Simulation summary

Calculations on Al substituting for Ge (next to 2 Ge and 2 Sn) in Sn5Ge5Si2 in Pm (1 in 10) with HSE (remark: doubtful: it includes the strain energy of another functional's geometry) yield a substitution energy of 0.26 eV.

Calculations on the (001) surface of MgCd4O5 in I4/m (9.2 Å film) with r²SCAN+D3(BJ) (remark: doubtful: it includes the strain energy of another functional's geometry) yield a surface energy of 1.02 J m⁻².